r2SCAN predicts that a K substitutional on Ti in CNTi2 (I41/amd, no. 141) (alloy with ordered site occupancies) has a q_Bader(K) of 0.57 e, a magnetic moment on the K atom of 0 Bohr magnetons, a trace of the relaxation volume tensor of 11.1 Å³, a minimum K-N distance of 2.29 Å and a minimum K-C distance of 2.32 Å.
r2SCAN predicts that an K atom occupying an Ta site in amorphous TaC (mean over sites) (remark: a learned potential made the glass) has a QTAIM charge of K of 0.62 e, a volume assigned to potassium by Bader partitioning of the charge density of 13.7 Å³, a magnetic moment on K of 0 Bohr magnetons and a shortest K–X distance (X = any atom) of 2.48 Å.
r2SCAN gives K replacing Si (K_Si) in Pd2Si (P-62m) (the lowest of the inequivalent sites) a q_Bader(K) of 0.64 e, a magnetic moment on the K atom of 0 Bohr magnetons, a trace of the relaxation volume tensor of 22.0 Å³, a minimum K-Pd distance of 2.77 Å and a minimum K-Si distance of 3.30 Å.
r2SCAN gives an extra K atom in amorphous Ni55W45 (relaxed from the largest voids, mean over sites) (remark: a learned potential made the glass) an electrons lost by K at its resting site (Bader analysis) of 0.49 e, a QTAIM atomic volume of K at the equilibrium position of 12.6 Å³, a magnetic moment of K at rest of 0 Bohr magnetons and a nearest-neighbor distance of K in the relaxed structure of 2.49 Å.
r2SCAN predicts that K migration by the vacancy mechanism in RuTi (Pm-3m) (on Ru's site, paired with a vacancy of Ru) has a Bader charge on K at the saddle point of 0.38 e, a local magnetic moment on K in the transition state of 0 Bohr magnetons, a relaxation volume at the saddle point of 12.4 Å³, a d_min(K-Ti) at the TS of 2.56 Å and a d_min(K-Ru) at the TS of 2.99 Å.